DFT results

Sc5Se2 in C2/c, (110) surface by r2SCAN meta-GGA -> work function φ 2.8 eV
AuLa3N in Pnma, No. 62, V_N× defect by r2SCAN meta-GGA -> change in total supercell magnetisation on introducing a vacancy 0.00 μ_B
MnO24Pb7Zr8 in Pm, No. 6 by GGA-PBEsol -> E_f -2.5 eV/atom
ErGeTi in P4/nmm, No. 129 by r2SCAN meta-GGA -> ρ 7.77 g/cc, ΔE vs. competing phases -52 meV atom⁻¹, electronic DOS g(E_F) 0.39 per eV per atom
AlAu2 (111) surface in Pnma, No. 62 by r2SCAN meta-GGA -> surface energy γ 0.9 J/m²
AgC2LaO6 in Pmc21, No. 26 by HSE06 hybrid DFT -> calculated minimum direct energy gap 4.53 eV, calculated band gap with SOC 4.47 eV, ρ 4.49 g/cc, ΔE vs. competing phases 34 meV atom⁻¹
LiRh2Si2 in P4/mbm, (111) surface by GGA-PBEsol -> work function φ 4.4 eV
GaHf6N3 in P21/m, (10-1) surface by DFT-LDA -> surface energy γ 2.1 J/m²
LuMgGaS4 in Imma by r2SCAN meta-GGA -> E_f -1.5 eV/atom
Ag8La7O16Sc in R-3m, No. 166 by B3LYP -> calculated band gap 4.3 eV
B1 LuS by r2SCAN+rVV10 -> ρ 9.02 g/cc, energy of cohesion 5.95 eV/atom, electronic DOS g(E_F) 0.40 per eV per atom
Bi3OTe3 in P63/m, No. 176 by r2SCAN+rVV10 -> elongation ratio of the Wulff shape 1, equilibrium crystal shape (ECS) flatness 1.2, proportion of the equilibrium particle surface occupied by the dominant facet type 52 %, average surface energy of the equilibrium crystal shape 0.34 J/m², formation energy E_f of 5 nm NPs -0.304 eV/atom, equilibrium crystal shape (ECS) sphericity Ψ 0.95
CrRhAs in P-62m by r2SCAN meta-GGA -> E_f -0.4 eV/atom
O6Ru2Y in P-31m, No. 162 by r2SCAN meta-GGA -> ρ 5.78 g/cc, ΔE vs. competing phases 41 meV atom⁻¹, energy of cohesion 5.64 eV/atom
rock-salt LaTe (100) surface by r2SCAN meta-GGA -> work function φ 2.8 eV
ErNiSi in Pnma, No. 62 by r2SCAN meta-GGA -> average formation energy E_f for a vacancy set 1.98 eV